DFT-r2SCAN run on CuMnF6 (space group P-1), element: Li finished: mean binding energy of Li in the voids = 4.27 eV per atom, mean voltage on filling with Li = 4.27 V, swelling on filling with Li = 13.0 %, Li atoms taken up per formula unit = 1, energy above rivals once filled with Li = 34 meV per atom
r²SCAN+U run on CuNiF6 (space group R-3), element: Li finished: mean binding energy of Li in the voids = 6.14 eV per atom, mean voltage on filling with Li = 6.14 V, swelling on filling with Li = 7.8 %, Li atoms taken up per formula unit = 1, energy above rivals once filled with Li = 31 meV per atom, mean voltage of filling it with Li = 6.14 V
DFT-r2SCAN run on β-Cu2P2O7 (space group C2/m) finished: mean binding energy of Li in the voids = 2.78 eV per atom, swelling on filling with Li = 19.9 %, mean voltage on filling with Li = 2.78 V, Li atoms taken up per formula unit = 1, energy above rivals once filled with Li = 54 meV per atom
r²SCAN+U run on CoF4 (space group P2_1/c), element: Li finished: mean binding energy of Li in the voids = 6.63 eV per atom, mean voltage on filling with Li = 6.63 V, swelling on filling with Li = 2.6 %, Li atoms taken up per formula unit = 0.5, energy above rivals once filled with Li = 25 meV per atom
r²SCAN+U run on MoAgF6 (space group P-1), element: Li finished: mean binding energy of Li in the voids = 3.95 eV per atom, mean voltage on filling with Li = 3.95 V, swelling on filling with Li = 1.5 %, Li atoms taken up per formula unit = 1, energy above rivals once filled with Li = 31 meV per atom
DFT-r2SCAN run on YCu2O4 (space group C2/c), element: Li finished: mean binding energy of Li in the voids = 1.78 eV per atom, mean voltage on filling with Li = 1.78 V, swelling on filling with Li = 29.7 %, energy above rivals once filled with Li = 150 meV per atom
DFT-r2SCAN run on CmVO4 (space group I41/amd), element: Li finished: mean binding energy of Li in the voids = 1.32 eV per atom, mean voltage on filling with Li = 1.32 V, swelling on filling with Li = 4.5 %, Li atoms taken up per formula unit = 1, energy above rivals once filled with Li = 63 meV per atom
r²SCAN+U run on OsNiSrO6 (space group P312), element: Li finished: mean binding energy of Li in the voids = 2.84 eV per atom, mean voltage on filling with Li = 2.84 V, swelling on filling with Li = 4.8 %, Li atoms taken up per formula unit = 1, energy above rivals once filled with Li = 77 meV per atom
r²SCAN+U run on CdNiTeO6 (space group P-31c), element: Li finished: mean binding energy of Li in the voids = 3.77 eV per atom, mean voltage on filling with Li = 3.77 V, swelling on filling with Li = 8.5 %, Li atoms taken up per formula unit = 1, energy above rivals once filled with Li = 28 meV per atom
r²SCAN+U+rVV10 run on MnVO7S (space group P1), element: Li finished: mean binding energy of Li in the voids = 3.83 eV per atom, mean voltage on filling with Li = 3.83 V, swelling on filling with Li = 5.1 %, Li atoms taken up per formula unit = 1, energy above rivals once filled with Li = 61 meV per atom
DFT-r2SCAN run on MoGd2O6 (space group Ccce), element: Li finished: mean binding energy of Li in the voids = 1.80 eV per atom, mean voltage on filling with Li = 1.80 V, swelling on filling with Li = 4.8 %, Li atoms taken up per formula unit = 1, energy above rivals once filled with Li = 27 meV per atom
r²SCAN+U run on VCrYO7 (space group P1), element: Li finished: mean binding energy of Li in the voids = 3.31 eV per atom, mean voltage on filling with Li = 3.31 V, swelling on filling with Li = -3.5 %, Li atoms taken up per formula unit = 1, energy above rivals once filled with Li = 134 meV per atom